Task: estimate the PBEsol result for SnSi3O8 (space group C2) (+3% biaxial strain in the (001) plane) (remark: doubtful: the cell's symmetry or starting geometry may have kept it from a lower structure).
Answer: total (electronic + ionic) dielectric constant 4.7